Formula & Space group & Theory & Degree of current spin polarization (negative when minority-spin dominated) [%] & Minimum plasma energy ħω_p over all directions [eV] & Largest principal plasma frequency [eV] & ρ × λ [10⁻¹⁶ Ω m²] & ρλ along the best axis [10⁻¹⁶ Ω m²] & rms group velocity of electrons at the Fermi energy [10⁵ m/s] \\
\hline
Ba$_2$BiO$_4$ & I4/mmm & DFT (r2SCAN) & 0.00 & 0.15 & 3.43 & 45.2 & 30.2 & 7.28 \\